[r2SCAN+rVV10] perovskite-type KNbO₃, (111) film at 0% biaxial strain, space group Cm, pseudocubic axes a ≤ b ≤ c (remark: not checked against measurements; functionals give different space groups): average a-axis polar displacement of niobium atoms = 0.096 Å, mean Nb polar displacement ⟨u_b⟩ = 0.111 Å, average Nb polar off-centering along c = 0.110 Å